We ran r²SCAN+D3(BJ) on vanadium substituting for Zn in ilmenite-type zinc metastannate (25% V doping) and found that its total magnetic moment per cell is 2.906 μ_B and its highest spin moment of any atom is 2.289 μ_B.
When Hf_Nb in monoclinic wolframite scandium niobate (1 out of 4) is calculated with PBEsol, the total magnetic moment per cell is 1 μ_B and the highest spin moment of any atom is 0.114 μ_B.
We ran PBEsol on neutral V_As (next to 3 Al and 1 In) in InAl3As4 in I2_12_12_1, orthorhombic (32-atom simulation cell) (remark: doubtful) and found that its total magnetic moment per cell is 0.333 μ_B and its highest spin moment of any atom is 0.041 μ_B.
When a neutral Sc vacancy in Y3ScO6 in Cmc21 (40-atom cell) is calculated with PBEsol, the total magnetic moment per cell is 3 μ_B and the highest spin moment of any atom is 0.308 μ_B.
We ran r²SCAN+D3(BJ) on N substituting for O (site 4 of 8) in Hf3TiO8 in Pm (1 in 32) and found that its total magnetic moment per cell is 1 μ_B and its highest spin moment of any atom is 0.681 μ_B.
When In_Mg in MgPtO3 in R3c, rhombohedral (1 out of 8) is calculated with SCAN (remark: doubtful: the moment doesn't fit the electron count, so bands are partly filled on this k-mesh), the total magnetic moment per cell is 0.587 μ_B and the highest spin moment of any atom is 0.057 μ_B.
We ran rVV10 on Fe_Mo (site 1 of 3) in WMo3SSe7 in Pm, monoclinic (1 out of 12) and found that its total magnetic moment per cell is 2 μ_B and its highest spin moment of any atom is 1.306 μ_B.
We ran TASK on Fe_Cu (site 1 of 3) in gamma-copper molybdate (1 out of 6) (remark: doubtful) and found that its total magnetic moment per cell is 7.035 μ_B and its highest spin moment of any atom is 4.188 μ_B.